Calculations on the (110) surface of Cs2MnBr6 in Fm-3m (11.2 Å film) with GGA-PBEsol yield a valence band maximum below the vacuum level of 6.16 eV.
With HISS+SOC, we obtain for the (010) surface of In2PSb in Ima2 (11.0 Å film) a valence band maximum below the vacuum level of 5.12 eV.
Calculations on the (001) surface of MnTiF6 in Fm-3m (15.8 Å film) with r²SCAN yield a valence band maximum below the vacuum level of 6.82 eV.
With HSE12s, we obtain for the (010) surface of scrutinyite (PbO₂) (8.9 Å thick film) a valence band maximum below the vacuum level of 8.79 eV.
Calculations on an InGa₄PAs₄(010) slab in Imm2 (6.0 Å thick film) with mTASK yield a valence band maximum below the vacuum level of 5.02 eV.
Calculations on a CuCdAlS₃(010) slab in Cm (3.8 Å thick film) with r²SCAN yield a valence band maximum below the vacuum level of 5.50 eV.
With HSE12s, we obtain for a Pb₄CdS₅(001) slab in Immm (10.3 Å thick film) a valence band maximum below the vacuum level of 4.57 eV.
Calculations on a Ga₂Al₃Sb₅(100) slab in I4̄m2 (4.3 Å thick film) with HISS yield a valence band maximum below the vacuum level of 5.68 eV.
With AM05, we obtain for a CsRb₃Au₄(112̄0) slab in R3̄m (11.5 Å thick film) a valence band maximum below the vacuum level of 3.17 eV.
Calculations on a CaPdSeO₆(112̄0) slab in P312 (10.0 Å thick film) with GGA-PBEsol yield a valence band maximum below the vacuum level of 6.26 eV.
Calculations on a ZnAlNO(100) slab in Pca2₁ (13.7 Å thick film) with LDA+U yield a valence band maximum below the vacuum level of 5.83 eV.
With HSE, we obtain for the (11-20) surface of KBS2 in R-3c (7.8 Å film) a valence band maximum below the vacuum level of 4.71 eV.
Calculations on an In₂Ga₃AsSb₄(100) slab in Imm2 (6.6 Å thick film) with HSE yield a valence band maximum below the vacuum level of 4.86 eV.
With r²SCAN, we obtain for a Sr₂SnS₃(001) slab in C2/c (11.9 Å thick film) a valence band maximum below the vacuum level of 3.66 eV.
Calculations on a CuBiS₂(112̄0) slab in R3̄m (10.4 Å thick film) with r²SCAN yield a valence band maximum below the vacuum level of 4.93 eV.
With r²SCAN, we obtain for the (100) surface of Sr2MnO3F in P4/nmm (7.6 Å film) (remark: not the ground state) a valence band maximum below the vacuum level of 3.80 eV.
Calculations on a BaSn₂O₃(100) slab in Imma (9.2 Å thick film) with WC yield a valence band maximum below the vacuum level of 3.95 eV.
With mTASK, we obtain for the (100) surface of GaTaO4 in C2/m (6.0 Å film) a valence band maximum below the vacuum level of 4.29 eV.
Calculations on an AgAlSe₂(101̄0) slab in R3̄m (6.4 Å thick film) with HSE12 yield a valence band maximum below the vacuum level of 5.37 eV.
Calculations on a sheet of ZnPS3 in P-1 (1 layer) with HSE06+D3 yield a valence band maximum below the vacuum level of 7.12 eV.
Calculations on a Ga₃AlAs₃Sb(112̄0) slab in R3m (6.1 Å thick film) with HSEsol yield a valence band maximum below the vacuum level of 5.42 eV.
With r²SCAN, we obtain for a Hg₂SSe(110) slab in I4̄2d (10.6 Å thick film) a valence band maximum below the vacuum level of 5.61 eV.
Calculations on I on the Br site in a sheet of At₂Br (1 of 12 replaced) with MS1 (remark: doubtful) yield a valence band maximum below the vacuum level of 6.10 eV.
With DFT-LDA, we obtain for a sheet of SiSb2Te4 in R-3m (2 layers) a valence band maximum below the vacuum level of 4.75 eV.